Computed values

Formula  Space group  System  Theory  Result
tetragonal AlInCdO4  #91  -  the study of doping limits (r2SCAN, against HSE06's band edges)  p-type pinning energy relative to the VBM 1.81 eV; E_C − E_F at the n-type doping limit -0.27 eV
Hf2TiO6  P21/c  ion: Cu, by: interstitial, directions: 1  a search for hops corrected in HSE06 (with a learned potential, which alone relaxed some or all structures)  HSE06-calculated migration energy E_m of Cu_i along the easiest route 1.67 eV
orthorhombic WBe3N4  #31  -  r2SCAN  volume per atom 8.9 A^3/atom
orthorhombic Zn2SbN3(301) surface  #44  -  r2SCAN+rVV10  surface formation energy 1.79 J m-2